Calculated properties

compound	symmetry	system	theory	result
In5AlN3Sb3	Amm2	-	hybrid DFT (HSE06)	density of states within about 0.4 eV of the Fermi energy 0.250 states/eV per atom
Cr2CdC	No. 8	up-up-down spin configuration	rVV10	density of states within about 0.4 eV of the Fermi energy 0.893 states/eV per atom; spin polarization P close to the Fermi level 0.64 %